Calculated properties

Calculations on the (110) Fe4RhTi5 surface (#123) (film thickness 8.3 Å) with r2SCAN meta-GGA (remark: doubtful) yield a mean density of states in a window of roughly ±0.2 eV centred on EF of 0.744 states/eV per atom, a spin polarization around the Fermi energy of -37.37 % and a largest atomic spin magnetic moment of 2.532 Bohr magnetons.